DFT-HSE06 run on Ta2WIr [Fm-3m] finished: formation energy = -0.40 eV per atom